First-principles data

compound & symmetry & functional & cell volume per atom [Å^3/atom] \\
\hline
CuPt-ordered InGaSb2 & R3m & PBE & 33 \\